Simulation summary

Calculations on ordered Ta0.75Nb0.25 (P4/mmm, no. 123) with r2SCAN yield a density of 14.63 g/cm³, an energy above competing phases of 7 meV/atom, a cohesive energy of 7.58 eV/atom and a states at Fermi level of 1.27 per eV per atom.

Calculations on RbTaB2O6 (Pmn2_1, no. 31) with r2SCAN yield a density of 4.56 g/cm³, an energy above competing phases of -8 meV/atom and a cohesive energy of 6.59 eV/atom.

With r2SCAN, we obtain for Ba3Cr2O8 (R-3m, no. 166) a density of 5.25 g/cm³, an energy above competing phases of -35 meV/atom and a cohesive energy of 5.48 eV/atom. Measurements on it find a density of 5.25 g/cm³ (hexagonal, 298 K).

Calculations on Y2GaTe (Cmcm, no. 63) with r2SCAN yield a density of 5.87 g/cm³, an energy above competing phases of 8 meV/atom, a cohesive energy of 4.53 eV/atom and a states at Fermi level of 0.59 per eV per atom.

Calculations on NbRh (P4/mmm, no. 123) with r2SCAN yield a density of 10.40 g/cm³, an energy above competing phases of 0 meV/atom, a cohesive energy of 6.39 eV/atom and a states at Fermi level of 0.79 per eV per atom.

With r2SCAN, we obtain for Mn4FeGa (Cmmm, no. 65) a density of 7.02 g/cm³, an energy above competing phases of 39 meV/atom, a cohesive energy of 3.48 eV/atom and a states at Fermi level of 0.72 per eV per atom.

With r2SCAN, we obtain for ordered ZnTe0.5S0.5 (Cm, no. 8) a density of 5.08 g/cm³, an energy above competing phases of 50 meV/atom and a cohesive energy of 2.76 eV/atom.

With r2SCAN, we obtain for CuGeAsS (Pmn2_1, no. 31) a density of 5.02 g/cm³, an energy above competing phases of -15 meV/atom and a cohesive energy of 3.66 eV/atom.